r2SCAN gives CuIr₅Sc₆ (space group No. 71) a real part of the dielectric function at 633 nm of -7.0 and an absorptive part ε2 of the complex permittivity for 633 nm light of 12.
r2SCAN + SOC gives Ra₂OAtF (space group No. 12) a SOC-induced valence-band spin splitting of 0.00 meV, a spin-splitting parameter α of the valence band of 0.00 eV Å, a conduction-band spin splitting of 0.00 meV and a spin-splitting parameter α of the conduction band of 0.00 eV Å.
r2SCAN predicts that Sc₆Ge₂SbSe₃ (space group No. 12) has an absorption cross section per particle volume (C_abs/V) for a small sphere immersed in water, 400 to 700 nm of 16 μm²/μm³ and an absorption cross section per particle volume (C_abs/V) for a small sphere immersed in water, 700 to 1350 nm of 5.1 μm²/μm³.
r2SCAN gives NbHf₃C₂N₂ (space group No. 166) a reflectivity for light of wavelength 450 nm of 18 %, a reflectivity for light of wavelength 550 nm of 55 %, a reflectivity for light of wavelength 633 nm of 80 % and a reflectivity for light of wavelength 650 nm of 82 %.
r2SCAN predicts that Sc8Ga2Bi (space group C2/m) has a Sc 3d partial density of states at the Fermi level per eV per Sc atom of 0.86, a Ga 4s partial density of states at the Fermi level per eV per Ga atom of 0.015, a Ga 4p partial density of states at the Fermi level per eV per Ga atom of 0.24, a Bi 6s partial density of states at the Fermi level per eV per Bi atom of 0.019 and a Bi 6p partial density of states at the Fermi level per eV per Bi atom of 0.13.
r2SCAN+rVV10 predicts that Hf₂GaTe₄ (space group No. 12) has an E_form of -0.72 eV/atom.
r2SCAN+U gives SrMn3Cr4O12 (space group Im-3) (remark: metallic, and in good metals electrons carry most of the heat) a ratio of bulk to shear moduli (K/G) of 2.10, a longitudinal elastic wave velocity (vl) of 8.11 km s⁻¹, a shear-wave speed cs of 4.38 km s⁻¹, a Debye velocity of 4.88 km s⁻¹, a TD of 674 K and a minimum lattice thermal conductivity of 2.0 W m-1 K-1.
r2SCAN gives ErTaO4 (space group C2/c) an E_form of -3.59 eV/atom.
r2SCAN predicts that AlRuW (space group No. 63) has a G of 135 GPa, an elastic modulus (E) of 342 GPa, a Poisson coefficient of 0.27, a ρ_calc of 12.1 g/cm^3, a B of 246 GPa and a universal anisotropic index of 0.10.
r2SCAN+U gives SnCoMg₃₀O₃₂ (space group No. 123) an occupation n_3d per Co atom of 7.2, a mean energy of the filled cobalt 3d states measured from the valence band edge of -4.55 eV, an occupation n_5s per Sn atom of 1.7, a mean energy of the filled tin 5s states measured from the valence band edge of -4.84 eV, an occupation n_5p per Sn atom of 1.1 and a mean energy of the filled tin 5p states measured from the valence band edge of -6.83 eV.
r2SCAN gives NaNp5S8 (space group I-4) an effective mass of holes in the a–b plane of 22 m0 and a hole mass parallel to the c-axis of 6.8 m0.
r2SCAN predicts that Li4RhH5 (space group I4/mmm) has an E_form of -0.40 eV/atom.
r2SCAN + SOC gives PaLiSb₂S₆ (space group No. 146) a SOC-induced valence-band spin splitting of 13 meV, a spin-splitting parameter α of the valence band of 0.25 eV Å, a conduction-band spin splitting of 120 meV and a spin-splitting parameter α of the conduction band of 0.63 eV Å.
r2SCAN predicts that Y2MnInC (space group P4/mmm) has a G of 61.8 GPa, an elastic modulus (E) of 150 GPa, a Poisson coefficient of 0.21, a ρ_calc of 5.92 g/cm^3, a B of 87.7 GPa and a universal anisotropic index of 0.50.
r2SCAN gives Co₁₂Sc₂P₇ (space group No. 174) a ⟨q_Bader⟩(Sc) of 1.63 e, a ⟨q_Bader⟩(Co) of 0.11 e and a ⟨q_Bader⟩(P) of -0.66 e.
r2SCAN gives RbMnPuO6 (space group P312) a magnitude of the spin contribution to the manganese magnetic moment in the presence of SOC of 2.42 Bohr magnetons, a magnitude of the spin contribution to the plutonium magnetic moment in the presence of SOC of 1.16 Bohr magnetons and a spin contribution to the total magnetic moment with SOC of 3.95 μB per formula unit.